Simulation summary

formula, system, theory, remark, nearest-neighbour distance from adsorbate Rh to surface Rh [Å], smallest bond length between C of the adsorbate and Rh of the surface [Å], max. C-C bond length (adsorbate) [Å], largest Rh-C bond length inside the adsorbate [Å]
Rh(EtCp)(cod) adsorbed on Rh(211) precovered with 1.1 (EtCp) per nm², "1.78 nm² cell, cod: 1,5-cyclooctadiene", rev-vdW-DF2, "an adsorbate's ring lies on the surface, and has nearly left its metal", 2.65, 2.15, 1.54, 2.19